Simulation summary

DFT (PBEsol) predicts that the Al adatom on Al-terminated C2/m CuAl(11-1) (top atoms shifted to the lowest form found in the cut's own cell, cell with β = 125°) (remark: the same calculation in r2SCAN missed its lab check on pure metals' adatoms; a lower path may exist; another, rearranged cut of this plane is lower; this form of the face wouldn't be stable in equilibrium) has an E_m⊥, migration barrier perpendicular to the [11̄0] direction of 0.91 eV.

RPBE on r2SCAN geometries gives Zn diffusion via vacancies in ruthenium aluminide (RuAl) (space group #221) (on the Al sublattice, in a pair with one Al vacancy) (remark: not checked against measurements; a structure wasn't relaxed in its final electronic state; an upper bound; activation energies built on it missed their lab check) an activation energy for migration in three dimensions of 3.04 eV and a highest saddle-point energy for solute jumps, relative to the most stable solute–vacancy pair of 2.95 eV.

RPBE predicts that the hafnium monovacancy on the mixed hafnium–silicon termination of CuAl₂-type Hf₂Si(101) (bulk-truncated surface, most stable termination) (remark: the same calculation in r2SCAN missed its lab check on pure metals' adatoms; this ideal face wouldn't be stable in equilibrium; the path runs obliquely to this direction) has a migration barrier parallel to [1̄1̄1] of 2.38 eV, an activation energy for diffusion along [1̄1̄1] (formation + migration), stoichiometric crystal at 300 °C of 2.91 eV, an E_m⊥, migration barrier perpendicular to the [1̄1̄1] direction of 2.38 eV and a total activation energy of diffusion (E_form + E_mig), direction perpendicular to [1̄1̄1], stoichiometric crystal at 300 °C of 2.91 eV.

DFT (r2SCAN) predicts that diffusion of the Al vacancy in bulk RhAl (remark: this method missed its lab check) has an activation barrier for migration of 2.22 eV.

DFT (PBEsol) predicts that diffusion of the Ir vacancy in bulk CsCl-type IrAl (remark: not checked against measurements) has an activation barrier for migration of 4.57 eV.

DFT (r2SCAN) gives Li diffusion via vacancies in nickel monoaluminide (NiAl) (space group #221) (on the Al sublattice, in a pair with one Al vacancy) (remark: not checked against measurements; an upper bound; activation energies built on it missed their lab check) an activation energy for migration in three dimensions of 2.19 eV and a highest saddle-point energy for solute jumps, relative to the most stable solute–vacancy pair of 1.62 eV.

DFT (r2SCAN) gives the Cu adatom on Al/Cu-terminated D513 Cu2Al3(11-20) (ideal cut) (remark: this method missed its lab check on pure metals' adatoms; this ideal face wouldn't be stable in equilibrium; the path runs obliquely to this direction) a migration barrier parallel to [001] of 1.63 eV and an E_m⊥, migration barrier perpendicular to the [001] direction of 1.63 eV.

RPBE predicts that diffusion of the Ga_Ti-V_Ti complex in alpha-titanium (path: the lowest for long-range travel within one plane) has a migration energy ΔE_m of 0.72 eV.